Calculated properties

1. Be₃SO₂ (#36): PBEsol+D3(BJ) (remark: doubtful: it includes the strain energy of another functional's geometry) energy of mixing from BeO and BeS in the P63mc structure 156.6 meV/atom